DFT results

SiGe7 [Pmm2] (+1% biaxial strain in the (001) plane) was studied in DFT-LDA (remark: doubtful: the gap is so narrow that the bands may be crossed or inverted), where its calculated minimum direct band gap equals 0.026 eV.